First-principles data

CdSrPF (space group No. 129) | HSE | theoretical band gap E_g 2.1 eV
Mg2SbI (space group I-42d) | HSE | theoretical band gap E_g 2.3 eV
La2Zn2O5 (space group Pnma) | r²SCAN+U | theoretical band gap E_g 2.3 eV
germanium(IV) sulfate (space group No. 14) | HSE | theoretical band gap E_g 4.5 eV